Compound; Space group; Case; Method; Remark; Result
Bi4S3Te3; C2/m; -; LDA; doubtful: it includes the strain energy of another functional's geometry; energy of formation -0.30 eV per atom
orthorhombic Zn2CdO3; Cmc21, #36; -; PBE; -; theoretical band gap 0.28 eV
RhCuAl4; I422; (100) surface, 11.9 Å film; LDA; -; theoretical band gap 0.00 eV
cubic V3MoCo4Si4; P-43m, #215; gallium incorporated on the silicon sublattice (Ga_Si) (site 2 of 2), doped with 25% gallium; PBE; -; "lattice constant a 5.474 Å; mean distance from the doped site to its 4 nearest neighbours 2.425 Å; change in volume per atom 1.308 %"
HfZr2MoB8; Pmmm; neutral Mo-on-Zr antisite (site 1 of 2), 24-atom cell, from the pure elements; SevenNet-l3i5 (machine-learned potential); -; defect formation energy 2.10 eV
hexagonal ordered WS1.5Se0.5; P-6m2, #187; neutral missing tungsten atom (V_W) (site 2 of 3), calculated in a cell of 36 atoms; PBE+D3(BJ); -; "mean outward shift of the defect site's first shell of neighbours -0.033 Å; largest shift of a host atom 0.137 Å"
ZrO2; -; (100) film, about 8 Å thick, with Se for the outermost O; PBE; -; electron affinity 4.64 eV
monoclinic ordered GaP0.25As0.5Sb0.25; Cm, #8; -; PET-OMAD-S (machine-learned potential); -; volume 23.3 Å³ per atom
trigonal Cd2MgS3 (11-20) surface; P3m1, #156; thickness t = 4.1 Å; HSE06@PBE; -; ionization potential 6.89 eV
rhombohedral CdCrTe2; R3m, #160; -; PBE; doubtful: it includes the strain energy of another functional's geometry; energy of formation -0.19 eV per atom
rhombohedral PdPtF6 (11-20) surface; R-3, #148; thickness t = 5.3 Å; PBE; -; theoretical band gap 0.00 eV
hexagonal Y2O3 (0001) surface; P-3m1, #164; thickness t = 17.7 Å; HSE06@PBE; -; ionization potential 7.51 eV